Simulation summary

According to DFT-LDA, Kr (P63/mmc) (at 2 GPa) has a volume of 32.0 Å³/atom. According to HSEsol, Ti4CoIr8Al3 (P4/mmm, tetragonal) (at 8 GPa) has a theoretical band gap of 0.00 eV. According to DFT (r2SCAN), orthorhombic SrMoO3 (applied [100]–[001] shear of +4.5%) has a total energy per atom referenced to zero strain of 8.166 meV per atom and a tangential stress of 4.577 GPa. According to DFT (r2SCAN), AuInS2 (P42/m, tetragonal) ((001)-plane biaxial strain: +0.5%) (remark: doubtful: it relaxed to a cell whose proportions differ from the given one's by over 8%) has a volume of 30.1 Å³/atom. According to DFT (r2SCAN), Nb5Ir7 (Pmm2, orthorhombic) (at 8 GPa) (remark: doubtful: the average over energy may be far from the value at the Fermi level itself, and can even change the other way) has a DOS within ~0.4 eV of EF of 0.758 states/eV per atom. At the GFN1-xTB (tight binding) level, In3Al3P4As2 (P3m1, trigonal) ((0001)-plane biaxial strain: +1%) shows a total energy per atom referenced to zero strain of 1.545 meV per atom and a mean biaxial stress (tension positive) of 1.104 GPa. At the DFT (r2SCAN) level, USi3 (Pm-3m, cubic) shows a DOS within ~0.2 eV of EF of 0.687 states/eV per atom and a Fermi velocity averaged over the Fermi surface of 4.580 10⁵ m/s. According to DFT-LDA, GaB2NSb2 (P3m1, trigonal) has a DOS within ~0.2 eV of EF of 0.079 states/eV per atom. At the AM05 level, ordered Si0.5Sn0.5 (I-4, tetragonal) shows a directionally averaged hole effective mass (harmonic mean) of 0.097 m₀. According to DFT (PBEsol), InGa4Al2As7 (R3m, rhombohedral) has an enthalpy of formation of -0.32 eV per atom. At the DFT (r2SCAN) level, Zr3Co4Si4 (Immm, orthorhombic) ((001)-plane biaxial strain: -1.6%) shows a longest Si–neighbour distance in the first coordination sphere of 2.768 Å and a strain perpendicular to the (001) plane of 1.000 %. According to DFT (PBEsol), AgZrPd2 (P63/mmc, hexagonal) has a DOS within ~0.2 eV of EF of 0.490 states/eV per atom, a Hill shear modulus of 38.18 GPa, an aggregate Young's modulus Y (VRH) of 105.9 GPa, an elastic stiffness constant C11 of 219.7 GPa, an elastic stiffness constant C12 of 142.1 GPa and an elastic stiffness constant C13 of 111.6 GPa. At the hybrid DFT (HSE06) level, In4GaSb4As (I-4m2, tetragonal) shows a theoretical Eg^dir of 0.295 eV. According to r2SCAN+D3(BJ), C2As4O4Se3 (C2/c, monoclinic) has an electron band mass of 1.42 m₀. At the DFT-LDA level, CrV3 (P4/nmm, tetragonal) shows a volume of 12.1 Å³/atom. According to rev-vdW-DF2, SnPt3Se8 (C2/m, monoclinic) (remark: doubtful: it relaxed to a cell whose proportions differ from the given one's by over 8%) has an enthalpy of formation of -0.38 eV per atom. At the HISS level, TaMo6 (I4/mmm, tetragonal) shows a theoretical band gap of 0.00 eV. According to PET-MAD-S 1.6+D3(BJ) (machine-learned potential), ordered CdSe0.5Te0.5 (P-4m2, tetragonal) has a volume of 31.4 Å³/atom. At the hybrid DFT (HSE06) level, Mn2NiSn3 (Cmmm, orthorhombic) (remark: without LO-TO splitting) shows a maximum zone-center phonon frequency (no LO-TO splitting) of 254 cm^-1. At the DFT (PBEsol) level, HfAuCu4 (F-43m, cubic) shows a DOS within ~0.2 eV of EF of 0.527 states/eV per atom. At the HSE06+D3(BJ) level, C6H4S4 (P21/c) (at 3 GPa) shows a theoretical Eg^dir of 1.813 eV and a directionally averaged hole effective mass (harmonic mean) of 1.555 m₀. At the DFT (PBEsol) level, SrIn4As2 (C2/m, monoclinic) shows a DOS within ~0.2 eV of EF of 0.389 states/eV per atom. At the HSE06+BSE level, scheelite-type LuVO4 (I41/a) (+3% uniaxial strain along [110]) (remark: doubtful) shows a binding energy of the first direct exciton of 0.903 eV and a lowest optically allowed excitonic transition energy of 3.449 eV. At the PET-OMat-S (machine-learned potential) level, Cu2CoTiSe4 (I-42m, tetragonal) shows a lowest ω_opt(Γ) (< 0 if imaginary) of 52.11 cm^-1.